Calculated properties

With LAK ΔSCF on r2SCAN geometries, we obtain for an O atom (neighbours Ga at 1.98 Å (which has 4 O), In at 2.05 Å (4 O), In at 2.06 Å (5 O), Zn at 2.11 Å (4 O); 1.87 Å from the defect) at an O vacancy (charge +2; the missing O was bonded to 3 In and 1 Zn; nearest metals Zn at 2.1 Å, In at 2.3 Å, In at 2.4 Å, In at 2.6 Å and Ga at 3.8 Å) in amorphous indium gallium zinc oxide with an atomic ratio of In:Ga:Zn = 3:1:1 (remark: not checked against measurements; a learned potential made the glass; without the cell's charged background, about 0.2 eV higher per unit of positive charge) an O 1s chemical shift in binding energy, referenced to the average of all O sites in the defect-free film of 1.49 eV.
With PBE0-D3(BJ)/SMD//B3LYP-D4, we obtain for water-induced Si–N bond scission in aqueous SiF3-NHCH3 (a molecular model of SiCN) (3 further explicit waters, in pure water, associative path) (remark: this method missed its lab check; a structure keeps a stray imaginary mode) a Gibbs free energy change from the isolated reactants to the second transition state (hydrogen transfer) at 25 °C of 14.2 kJ/mol.